Calculated properties

r²SCAN predicts that CsKTl2Pb2 in P4mm has a ΔHf of -0.22 eV atom⁻¹.
r²SCAN+rVV10 predicts that BrHSeZr in R3m, no. 160 (remark: doubtful: it includes the strain energy of another functional's geometry) has a ΔHf of -1.41 eV atom⁻¹.
PET-MAD-S 1.6 (machine-learned potential) gives Sn4SPoTe2 in Fmm2 an atomic volume of 32.8 A^3/atom.
HSE predicts that In2SeS in P4/mmm (1 + 1 superlattice) has a ΔHf of -0.43 eV atom⁻¹.
SevenNet-l3i5 (machine-learned potential) gives ordered Hf1.5Zr1.5Pt2Ni in Pm, no. 6 (m/n superlattice, m = 1, n = 1) a shear modulus (VRH average) of 27.21 GPa, an E_VRH of 76.94 GPa, a Γ-point frequency of the computational cell's topmost phonon branch of 184.0 1/cm, a Poisson's ratio (Voigt–Reuss–Hill average) of 0.414, a longitudinal wave velocity of the polycrystalline aggregate of 3.789 km/s and a transverse sound velocity vt of the polycrystalline aggregate of 1.452 km/s.
GGA-PBEsol predicts that intermetallic Co4PdPtNi6 in P3m1, no. 156 (m/n superlattice, m = 1, n = 1) has an atomic volume of 11.4 A^3/atom.
MACE-MPA-0 (machine-learned potential) gives intermetallic Co8NiPd in Pmmm, no. 47 (m/n superlattice, m = 1, n = 1) a ΔHf of 0.04 eV atom⁻¹.
GGA-PBEsol predicts that intermetallic CuIrAl10 in Pmmm, no. 47 (m/n superlattice, m = 1, n = 1) has a ΔHf of -0.19 eV atom⁻¹.
evGW0@r²SCAN predicts that the rubidium silver carbide RbAgC2 in P42/mmc, no. 131 has a calculated band gap of 4.74 eV.
GGA-PBEsol predicts that intermetallic Co2Al2Ga in P-3m1, no. 164 has an atomic volume of 13.4 A^3/atom.
HSE predicts that Rb2AlGaS4 in Pm (2 + 2 superlattice) has a calculated density of 2.513 g cm⁻³, a mean distance to the closest neighbouring atom of 2.535 angstrom, a unit cell dimension a of 7.152 angstrom, a cell length b of 11.77 angstrom, a cell length c of 7.170 angstrom and a β (conventional cell) of 119.9 deg.
r²SCAN predicts that Fe6SiGe in P-4m2 (2 + 2 superlattice) has a Poisson's ratio (Voigt–Reuss–Hill average) of 0.287, a longitudinal wave velocity of the polycrystalline aggregate of 6.159 km/s, a transverse sound velocity vt of the polycrystalline aggregate of 3.369 km/s and a Debye temperature ΘD from the average sound velocity of 488.4 K.
HSEsol predicts that LaNiGe2 in Cmcm has a calculated band gap of 0.00 eV.
GGA-PBEsol predicts that C4HfNbSi2 in Pm, no. 6 (m/n superlattice, m = 1, n = 1) has an atomic volume of 12.1 A^3/atom.
r²SCAN gives ordered Hf0.5Ti0.5Pd3 in P4/mmm, no. 123 (m/n superlattice, m = 1, n = 1) an atomic volume of 15.3 A^3/atom.
DFT-LDA predicts that intermetallic Ti4CrWAl4 in P4/m, no. 83 (remark: doubtful: it includes the strain energy of another functional's geometry) has a ΔHf of -0.11 eV atom⁻¹.